r2SCAN meta-GGA run on Si4Sm3Sr in No. 63 (remark: 4f moments left out) finished: magnetic moment per atom = 0.00 μB/atom
r2SCAN meta-GGA run on N9PRaSi5 in No. 8 finished: shear modulus G = 116 GPa, Young's modulus = 289 GPa
r²SCAN+rVV10 run on Cs4Ge5Sn4 in No. 107 finished: B0 = 13 GPa
HSE06 hybrid DFT run on Na4S20W5 in No. 1 finished: calculated VBM–CBM gap = 1.63 eV
HSE06 hybrid DFT run on AlOSbSr in No. 186 finished: calculated smallest direct band-gap energy Eg,dir = 2.56 eV, calculated fundamental gap including spin–orbit effects = 1.90 eV
r²SCAN+rVV10 run on BeAl2SiO6 in P-1 finished: formation energy per atom = -3.04 eV per atom
r²SCAN+rVV10 run on thallium hafnium chloride in No. 225 finished: shear modulus G = 11 GPa, Young's modulus = 28 GPa
r²SCAN+rVV10 run on CH3NH3TlGe2Cl6 in No. 1 finished: cell volume per atom = 19.1 Å^3/atom